Calculated properties

DFT-r2SCAN gives tetragonal ScCo<sub>4</sub>Ga<sub>3</sub> (P4/mmm, #123) a 3d orbital population per Sc atom (occupied states) of 2.0, an occupied Sc 3d band center relative to the Fermi level of -2.31 eV, a 3d orbital population per Co atom (occupied states) of 8.0, an occupied Co 3d band center relative to the Fermi level of -1.74 eV, a 4s orbital population per Ga atom (occupied states) of 1.1 and an occupied Ga 4s band center relative to the Fermi level of -7.36 eV.